According to r2SCAN, AuO$_{2}$ (Pnnm) has a theoretical density of 9.01 g/cm^3 and a cohesive energy of 2.84 eV atom⁻¹.